{"compound": "F solute at a Σ27 [11̄0](115) symmetric tilt GB in FCC Cu", "system": "solute concentration at the boundary of 1 atom/1.00 nm²", "method": "RPBE", "remark": "the same calculation in r2SCAN missed its lab check", "solute binding energy at the most stable site relative to a substitutional site in bulk Cu, negative if bound [eV]": -0.31}
{"compound": "Re at the Cu(111)/Ru(0001) coincidence interface", "system": "one solute atom per 0.72 nm², with Ru strained -2.7% and -2.7% to fit a 13:12 surface-cell match at 16.1° rotation", "method": "RPBE", "remark": "not checked against measurements; an idealized interface, with no sites tried inside the Ru", "solute binding energy at the most stable site relative to a substitutional site in bulk Cu, negative if bound [eV]": -1.11}
{"compound": "As at the coincidence interface of Cu(111) with bcc Ta(110)", "system": "one solute atom per 0.78 nm², matched at 14:10 surface cells, rotated by 10.2°, Ta strained by 3.1% and -2.7%", "method": "RPBE", "remark": "not checked against measurements; an idealized interface, with no sites tried inside the Ta", "solute binding energy at the most stable site relative to a substitutional site in bulk Cu, negative if bound [eV]": -0.60}
{"compound": "Li at the coincidence interface of Cu(111) with N-terminated TiN(111)", "system": "substituting on the most compressed Cu site, one solute atom per 0.66 nm², matched at 4:3 surface cells, rotated by 30°, TiN strained by -2.4% and -2.4%", "method": "r²SCAN", "remark": "not checked against measurements; an idealized interface, with no sites tried inside the TiN", "E_seg vs. substitutional solute in bulk Cu (E_seg < 0: segregation favored) [eV]": -0.38}